HSE06 + SOC run on MgTiN2 [Pnma, #62] finished: undoped a-axis Seebeck coefficient at 900 K = 184 μV/K, intrinsic S_bb(900 K) = 241 μV/K, thermoelectric power of the undoped crystal parallel to the c axis at 900 K = 560 μV/K
r2SCAN+rVV10 run on ordered W0.5Mo0.5Se2 [P-3m1, #164] finished: average frequency weighted by the W partial VDOS = 168 cm-1, average frequency weighted by the Mo partial VDOS = 234 cm-1, average frequency weighted by the Se partial VDOS = 196 cm-1